Computed values

Within r²SCAN, Ti2IrAl [No. 216] is found to have a mean Bader basin volume V_Bader of Ti of 10.8 Å³, a mean Bader basin volume V_Bader of Ir of 30.3 Å³ and a mean Bader basin volume V_Bader of Al of 8.3 Å³.